Simulation summary

- (0001)-oriented wurtzite AlN between short-circuited silicon-terminated CoSi$_2$(001) electrodes, 8 cation planes thick, fluorite-type CoSi2 strained to fit the film, abrupt single-domain model, at the interface that the polarization points toward: r2SCAN+rVV10 (remark: not checked against measurements; an electrode reconstructed) area-normalised count of contacts from film aluminum to electrode silicon 12.0 per nm², closest Al(film)···Si(electrode) contact 2.51 angstrom, average contact length d$_{avg}$ from aluminum in the film to silicon in the electrode 2.58 angstrom
- w-AlN(0001) parallel-plate capacitor (MoSi$_2$(110) plates, shorted, V = 0), 8 cation planes thick, tetragonal MoSi2 strained to fit the film, abrupt single-domain model, at the interface that the polarization points toward: r2SCAN+rVV10 (remark: not checked against measurements; an electrode reconstructed) area-normalised count of contacts from film aluminum to electrode silicon 8.0 per nm², closest Al(film)···Si(electrode) contact 2.47 angstrom, average contact length d$_{avg}$ from aluminum in the film to silicon in the electrode 2.67 angstrom, area-normalised count of contacts from film aluminum to electrode molybdenum 9.3 per nm², closest Al(film)···Mo(electrode) contact 2.64 angstrom, average contact length d$_{avg}$ from aluminum in the film to molybdenum in the electrode 2.91 angstrom
- w-AlN(0001) parallel-plate capacitor (WSi$_2$(110) plates, shorted, V = 0), 8 cation planes thick, tetragonal WSi2 strained to fit the film, abrupt single-domain model, at the interface that the polarization points toward: r2SCAN+rVV10 (remark: not checked against measurements; an electrode reconstructed) area-normalised count of contacts from film aluminum to electrode silicon 8.0 per nm², closest Al(film)···Si(electrode) contact 2.51 angstrom, average contact length d$_{avg}$ from aluminum in the film to silicon in the electrode 2.69 angstrom, area-normalised count of contacts from film aluminum to electrode tungsten 10.7 per nm², closest Al(film)···W(electrode) contact 2.68 angstrom, average contact length d$_{avg}$ from aluminum in the film to tungsten in the electrode 3.01 angstrom